First-principles data

Crystal, Symmetry, Method, Density of states within about 0.2 eV of the Fermi level [states/eV per atom]
Nb2Cr3Ru, #166, AM05, 1.529